Calculated properties

BiIn3Mg in P-1, #2 by r²SCAN+rVV10 -> bulk modulus B_0 40 GPa
Ga2RhMg3Y3 in P-62m, #189 by DFT (r2SCAN) -> bulk modulus B_0 69 GPa
C10H13NO6 in P1 by r²SCAN+rVV10 -> bulk modulus B_0 17 GPa
Zn5Cr in Cmmm, #65 by DFT (r2SCAN) -> bulk modulus B_0 93 GPa
PdMgSc in P-62m, #189 by DFT (r2SCAN) -> bulk modulus B_0 86 GPa
GaZnV4C2 in P-6m2, #187 by DFT (r2SCAN) -> bulk modulus B_0 179 GPa
YCoRuB2 in I-4m2 by DFT (r2SCAN) -> bulk modulus B_0 134 GPa
Sr3In2O5F2 in I4/mmm by DFT (r2SCAN) -> bulk modulus B_0 110 GPa